{"formula": "cubic N8 Sc7 Zr1", "sg": "#225", "xc": "PBE", "crystallographic density D_x [g/cm3]": 4.678, "average nearest-neighbor distance [Å]": 2.252, "cell parameter a [Å]": 9.027, "average distance from Sc to its 6 nearest neighbors [Å]": 2.258, "average distance from Zr to its 6 nearest neighbors [Å]": 2.245}
{"formula": "tetragonal Ge3 Sn1", "sg": "#115", "xc": "PBE", "crystallographic density D_x [g/cm3]": 5.202, "average nearest-neighbor distance [Å]": 2.565, "average distance from Ge to its 4 nearest neighbors [Å]": 2.575, "average distance from Sn to its 4 nearest neighbors [Å]": 2.655}
{"formula": "monoclinic Ga1 O3 Sc1", "sg": "#12", "xc": "PBEsol", "crystallographic density D_x [g/cm3]": 4.595, "average nearest-neighbor distance [Å]": 1.889, "cell parameter a [Å]": 12.80, "length of lattice vector b [Å]": 3.165, "c lattice constant [Å]": 5.942, "∠(a, c) of the conventional cell [°]": 102.3}
{"formula": "orthorhombic Ca1 Ir1 S3", "sg": "#63", "xc": "PBE", "crystallographic density D_x [g/cm3]": 5.782, "average nearest-neighbor distance [Å]": 2.486, "cell parameter a [Å]": 3.692, "length of lattice vector b [Å]": 11.60, "c lattice constant [Å]": 8.812, "average distance from S to its 2 nearest neighbors [Å]": 2.394}
{"formula": "orthorhombic C1 Hf1 N3 Zr3", "sg": "#38", "xc": "PBE", "crystallographic density D_x [g/cm3]": 8.563, "average nearest-neighbor distance [Å]": 2.286, "cell parameter a [Å]": 3.257, "length of lattice vector b [Å]": 6.536, "c lattice constant [Å]": 9.221, "average distance from N to its 6 nearest neighbors [Å]": 2.312}
{"formula": "tetragonal Al1 Hf4 Ni4 Sn1", "sg": "#83", "xc": "PBE", "crystallographic density D_x [g/cm3]": 10.99, "average nearest-neighbor distance [Å]": 2.616, "cell parameter a [Å]": 7.029, "c lattice constant [Å]": 3.347, "average distance from Sn to its 14 nearest neighbors [Å]": 3.089, "average distance from Al to its 14 nearest neighbors [Å]": 2.998}
{"formula": "rhombohedral Br6 Cl6 K1 Rb3 Se2", "sg": "#160", "xc": "r2SCAN+D3(BJ)", "crystallographic density D_x [g/cm3]": 3.567, "average nearest-neighbor distance [Å]": 2.704, "cell parameter a [Å]": 7.251, "c lattice constant [Å]": 35.14, "average distance from K to its 9 nearest neighbors [Å]": 3.546, "average distance from Rb to its 9 nearest neighbors [Å]": 3.586}
{"formula": "trigonal C4 Cs1 Cu1 Ir1 Rb3", "sg": "#156", "xc": "PBEsol", "crystallographic density D_x [g/cm3]": 4.404, "average nearest-neighbor distance [Å]": 2.170, "cell parameter a [Å]": 5.463, "c lattice constant [Å]": 10.11, "average distance from Rb to its 12 nearest neighbors [Å]": 3.521, "average distance from Cs to its 12 nearest neighbors [Å]": 3.505}
{"formula": "monoclinic C1 Ge2 Si7", "sg": "#8", "xc": "PBE", "crystallographic density D_x [g/cm3]": 3.165, "average nearest-neighbor distance [Å]": 2.201, "cell parameter a [Å]": 19.55, "length of lattice vector b [Å]": 3.734, "c lattice constant [Å]": 5.281, "∠(a, c) of the conventional cell [°]": 105.6}
{"formula": "monoclinic Co2 Ir1 Ni4 Pt1 Si8", "sg": "#8", "xc": "PBEsol", "crystallographic density D_x [g/cm3]": 8.032, "average nearest-neighbor distance [Å]": 2.293, "cell parameter a [Å]": 10.39, "length of lattice vector b [Å]": 6.604, "c lattice constant [Å]": 7.795, "∠(a, c) of the conventional cell [°]": 131.8}
{"formula": "ZnSc2N2F2", "sg": "F-43m", "xc": "PBE", "crystallographic density D_x [g/cm3]": 3.918, "average nearest-neighbor distance [Å]": 2.074, "cell parameter a [Å]": 9.087, "average distance from Zn to its 4 nearest neighbors [Å]": 2.105}
{"formula": "cubic Cs1 F6 Hg1 Mn1 Rb1", "sg": "#216", "xc": "PBEsol", "crystallographic density D_x [g/cm3]": 4.940, "average nearest-neighbor distance [Å]": 2.218, "cell parameter a [Å]": 9.246, "average distance from Rb to its 12 nearest neighbors [Å]": 3.305, "average distance from Cs to its 12 nearest neighbors [Å]": 3.305}
{"formula": "cubic Au3 W5", "sg": "#229", "xc": "PBE", "crystallographic density D_x [g/cm3]": 18.81, "average nearest-neighbor distance [Å]": 2.787, "cell parameter a [Å]": 6.436, "average distance from W to its 8 nearest neighbors [Å]": 2.787, "average distance from Au to its 8 nearest neighbors [Å]": 2.787}
{"formula": "CsRbZrCl6", "sg": "F-43m", "xc": "r²SCAN", "crystallographic density D_x [g/cm3]": 3.111, "average nearest-neighbor distance [Å]": 2.741, "cell parameter a [Å]": 10.37, "average distance from Rb to its 12 nearest neighbors [Å]": 3.668, "average distance from Cs to its 12 nearest neighbors [Å]": 3.668}
{"formula": "rhombohedral Al1 O6 Ti3", "sg": "#146", "xc": "PBEsol", "crystallographic density D_x [g/cm3]": 4.504, "average nearest-neighbor distance [Å]": 1.937, "cell parameter a [Å]": 4.991, "c lattice constant [Å]": 13.66, "average distance from Al to its 6 nearest neighbors [Å]": 1.919, "average distance from Ti to its 6 nearest neighbors [Å]": 2.035}
{"formula": "triclinic Nb2 O8 Ru1 W1", "sg": "#2", "xc": "PBE", "crystallographic density D_x [g/cm3]": 7.854, "average nearest-neighbor distance [Å]": 2.014, "cell parameter a [Å]": 5.006, "length of lattice vector b [Å]": 5.019, "c lattice constant [Å]": 5.041, "average distance from W to its 6 nearest neighbors [Å]": 2.004}
{"formula": "monoclinic As1 Ga3 In3 P2 Sb3", "sg": "#6", "xc": "PBEsol", "crystallographic density D_x [g/cm3]": 5.337, "average nearest-neighbor distance [Å]": 2.506, "cell parameter a [Å]": 7.390, "length of lattice vector b [Å]": 4.259, "c lattice constant [Å]": 10.44, "∠(a, c) of the conventional cell [°]": 90.04}
{"formula": "rhombohedral Fe7 Nb5 Ta1", "sg": "#160", "xc": "PBEsol", "crystallographic density D_x [g/cm3]": 9.815, "average nearest-neighbor distance [Å]": 2.531, "cell parameter a [Å]": 4.808, "c lattice constant [Å]": 26.27, "average distance from Ta to its 14 nearest neighbors [Å]": 2.884, "average distance from Nb to its 14 nearest neighbors [Å]": 2.833}
{"formula": "monoclinic Ca1 Cd2 Mg2 O6 Zn1", "sg": "#8", "xc": "r²SCAN", "crystallographic density D_x [g/cm3]": 4.669, "average nearest-neighbor distance [Å]": 2.023, "cell parameter a [Å]": 12.59, "length of lattice vector b [Å]": 3.426, "c lattice constant [Å]": 8.064, "∠(a, c) of the conventional cell [°]": 103.8}
{"formula": "monoclinic Ir1 O8 Ru2 W1", "sg": "#10", "xc": "PBE", "crystallographic density D_x [g/cm3]": 8.861, "average nearest-neighbor distance [Å]": 1.960, "cell parameter a [Å]": 4.609, "length of lattice vector b [Å]": 3.086, "c lattice constant [Å]": 9.305, "∠(a, c) of the conventional cell [°]": 90.69}
{"formula": "monoclinic Nb1 Si4 Ti1 Zr2", "sg": "#6", "xc": "PBE", "crystallographic density D_x [g/cm3]": 5.485, "average nearest-neighbor distance [Å]": 2.548, "cell parameter a [Å]": 6.797, "length of lattice vector b [Å]": 3.749, "c lattice constant [Å]": 10.35, "∠(a, c) of the conventional cell [°]": 90.06}
{"formula": "monoclinic As1 In4 P1 Sb2", "sg": "#6", "xc": "PBE", "crystallographic density D_x [g/cm3]": 5.240, "average nearest-neighbor distance [Å]": 2.682, "cell parameter a [Å]": 6.320, "length of lattice vector b [Å]": 4.496, "c lattice constant [Å]": 9.019, "∠(a, c) of the conventional cell [°]": 90.03}
{"formula": "tetragonal Al4 Ga4 N1 P1 Sb6", "sg": "#121", "xc": "PBEsol", "crystallographic density D_x [g/cm3]": 4.831, "average nearest-neighbor distance [Å]": 2.447, "cell parameter a [Å]": 5.856, "c lattice constant [Å]": 23.30, "average distance from P to its 4 nearest neighbors [Å]": 2.568, "average distance from N to its 4 nearest neighbors [Å]": 2.070}
{"formula": "InGaAl2O6", "sg": "Cm", "xc": "PBEsol", "crystallographic density D_x [g/cm3]": 5.072, "average nearest-neighbor distance [Å]": 1.828, "cell parameter a [Å]": 12.45, "length of lattice vector b [Å]": 3.086, "c lattice constant [Å]": 5.843, "∠(a, c) of the conventional cell [°]": 102.6}
{"formula": "trigonal K3 Na1 O6 Se1 Te1", "sg": "#143", "xc": "PBEsol", "crystallographic density D_x [g/cm3]": 3.465, "average nearest-neighbor distance [Å]": 2.082, "cell parameter a [Å]": 6.051, "c lattice constant [Å]": 6.693, "average distance from Te to its 3 nearest neighbors [Å]": 1.877, "average distance from Se to its 3 nearest neighbors [Å]": 1.720}
{"formula": "monoclinic Hf1 Te8 V2 Zr1", "sg": "#10", "xc": "PBE+D3(BJ)", "crystallographic density D_x [g/cm3]": 7.421, "average nearest-neighbor distance [Å]": 2.782, "cell parameter a [Å]": 6.524, "length of lattice vector b [Å]": 3.741, "c lattice constant [Å]": 12.76, "∠(a, c) of the conventional cell [°]": 90.23}
{"formula": "tetragonal Ba1 O6 Sr1 Ti2", "sg": "#123", "xc": "PBE", "crystallographic density D_x [g/cm3]": 5.480, "average nearest-neighbor distance [Å]": 2.154, "cell parameter a [Å]": 5.633, "c lattice constant [Å]": 3.979, "average distance from Ti to its 6 nearest neighbors [Å]": 1.991}
{"formula": "orthorhombic Ba1 Ca5 Li1 N2 Na1", "sg": "#38", "xc": "PBEsol", "crystallographic density D_x [g/cm3]": 2.185, "average nearest-neighbor distance [Å]": 2.661, "cell parameter a [Å]": 6.267, "length of lattice vector b [Å]": 7.229, "c lattice constant [Å]": 13.27, "average distance from Ba to its 2 nearest neighbors [Å]": 2.765}
{"formula": "InAlSe3", "sg": "R32", "xc": "PBEsol", "crystallographic density D_x [g/cm3]": 5.510, "average nearest-neighbor distance [Å]": 2.588, "cell parameter a [Å]": 6.661, "c lattice constant [Å]": 17.82, "average distance from Se to its 4 nearest neighbors [Å]": 2.658}
{"formula": "Y2Lu2S5O", "sg": "C2", "xc": "r²SCAN", "crystallographic density D_x [g/cm3]": 5.220, "average nearest-neighbor distance [Å]": 2.476, "cell parameter a [Å]": 11.65, "length of lattice vector b [Å]": 6.531, "c lattice constant [Å]": 6.847, "∠(a, c) of the conventional cell [°]": 120.7}
{"formula": "trigonal Al3 In1 N4", "sg": "#156", "xc": "PBE", "crystallographic density D_x [g/cm3]": 4.391, "average nearest-neighbor distance [Å]": 1.925, "cell parameter a [Å]": 3.229, "c lattice constant [Å]": 10.55, "average distance from Al to its 4 nearest neighbors [Å]": 1.936, "average distance from In to its 4 nearest neighbors [Å]": 2.116}
{"formula": "tetragonal Co2 Fe2 Ni1 Pt3", "sg": "#107", "xc": "PBEsol", "crystallographic density D_x [g/cm3]": 14.45, "average nearest-neighbor distance [Å]": 2.530, "cell parameter a [Å]": 3.714, "c lattice constant [Å]": 14.56, "average distance from Ni to its 12 nearest neighbors [Å]": 2.648, "average distance from Pt to its 12 nearest neighbors [Å]": 2.655}